Crystal  Symmetry  System  Method  Result
Ti<sub>4</sub>S<sub>5</sub>Te<sub>3</sub>  Pm, no. 6  -  r2SCAN+D3(BJ)  computed band gap 0.00 eV
PtAuAg<sub>2</sub>  R-3m, no. 166  +1.2% [0001] uniaxial strain  PBEsol  atomic volume 16.2 Å³ per atom
Ti<sub>2</sub>Fe<sub>3</sub>Al  P4/mmm, no. 123  +3% [001] uniaxial strain  r2SCAN  computed band gap 0.00 eV
Cd<sub>2</sub>HgZn<sub>2</sub>Te<sub>5</sub>  I-4m2, no. 119  -  PBEsol  lowest zone-center optical phonon frequency (negative if imaginary) 23.88 cm-1
BaV<sub>3</sub>O<sub>8</sub>  C2/m, no. 12  -  PBEsol  average DOS within approximately ±0.4 eV of the Fermi level 0.309 states/eV per atom; spin polarization around the Fermi energy 77.82 %; largest atomic spin magnetic moment 0.806 μ_B
Fe5Ge  P-3m1  -  PBEsol+DMFT  computed band gap 0.00 eV
HfO<sub>2</sub>  Pbcn, no. 60  +0.75% [001] uniaxial strain  r2SCAN  m<sub>e</sub>* 0.99 m₀
Co<sub>4</sub>Si  I4/m, no. 87  ISPIN = 1  r2SCAN  average DOS within approximately ±0.4 eV of the Fermi level 1.346 states/eV per atom; energy relative to the ferromagnetically initialized state 198.2 meV per Co atom